1. (010)-oriented Fe2CoNi surface (Cm), 6.3 Å film: EAM (force field) E_surf 1.93 J/m²
2. Sn4SeS7 (P3m1): r2SCAN+rVV10 CBM effective mass 0.46 m_e